Calculated properties

1. 2H-silicon carbide (P6_3mc), -2.25% biaxial strain in the (10-10) plane, other dimensions held: PBE+D3(BJ) E(ε) − E(0) 20.07 meV per atom, average in-plane stress (tensile positive) -14.35 GPa
2. AlB2-type titanium diboride, -2.4% uniaxial strain along [1-100]: PET-MAD-S 1.6 (machine-learned potential) E(ε) − E(0) 8.568 meV per atom, longitudinal stress in uniaxial tension (+) or compression (−) -13.58 GPa
3. zinc-blende cadmium selenide (F-43m), +1.6% biaxial strain in the (111) plane: PET-MAD-S 1.6+D3(BJ) (machine-learned potential) E(ε) − E(0) 3.704 meV per atom, average in-plane stress (tensile positive) 1.305 GPa
4. zinc-blende aluminum phosphide, +1.5% shear strain between [001] and [110]: DFT-r2SCAN E(ε) − E(0) 0.918 meV per atom, τ 1.000 GPa
5. antifluorite rubidium sulfide (Fm-3m), +2.25% uniaxial strain along [001]: DFT-r2SCAN E(ε) − E(0) 1.422 meV per atom, longitudinal stress in uniaxial tension (+) or compression (−) 0.542 GPa
6. InAlP2 (P-4m2), +0.8% uniaxial strain along [110]: GFN1-xTB (tight binding) E(ε) − E(0) 0.265 meV per atom, longitudinal stress in uniaxial tension (+) or compression (−) 0.452 GPa
7. delafossite cuprous aluminate (R-3m), -1% biaxial strain in the (0001) plane: rigid-ion Morse (force field) E(ε) − E(0) 2.461 meV per atom, average in-plane stress (tensile positive) -4.086 GPa
8. T2-MgAl2C2, -3% uniaxial strain along [11-20], other dimensions held: PET-OMat-S (machine-learned potential) E(ε) − E(0) 11.07 meV per atom, longitudinal stress in uniaxial tension (+) or compression (−) -10.52 GPa
9. zinc-blende gallium arsenide, +3% biaxial strain in the (001) plane: PET-MAD-S 1.6+D3(BJ) (machine-learned potential) E(ε) − E(0) 12.45 meV per atom, average in-plane stress (tensile positive) 2.921 GPa
10. Cu (Fm-3m), -2.4% biaxial strain in the (001) plane: GFN1-xTB (tight binding) E(ε) − E(0) 3.739 meV per atom, average in-plane stress (tensile positive) -1.911 GPa
11. WC-type niobium nitride (P-6m2), -2% uniaxial strain along [11-20]: CHGNet 0.3.0 (machine-learned potential) E(ε) − E(0) 1.422 meV per atom, longitudinal stress in uniaxial tension (+) or compression (−) -1.887 GPa
12. MgZnO2 (R3m), +0.75% biaxial strain in the (0001) plane: PBE+D3 E(ε) − E(0) 0.912 meV per atom, average in-plane stress (tensile positive) 1.799 GPa